First-principles data

## ordered InSe0.75S0.25 in P3m1, +1.2% (0001) biaxial strain
PBE+D3(BJ) results
strain energy Es: 1.885 meV/atom
mean in-plane normal stress in the tension-positive convention: 0.872 GPa

## SrBi2O6 in P-31m, +3% uniaxial strain along [0001]
PBEsol results
strain energy Es: 2.474 meV/atom
stress along the uniaxial loading direction (positive for tension): 1.866 GPa

## rutile VO2 in P42/mnm, sheared by +0.75% between the [001] and [110] axes
CHGNet 0.3.0 (machine-learned potential) results
remark: doubtful: it relaxed to a cell whose proportions differ from the given one's by over 8%
strain energy Es: 0.087 meV/atom
shear stress component: 0.407 GPa

## LiVF4 in I41md, (100)-plane biaxial strain: +3.6%, cell clamped out of plane
SevenNet-l3i5 (machine-learned potential) results
strain energy Es: 12.17 meV/atom
mean in-plane normal stress in the tension-positive convention: 4.278 GPa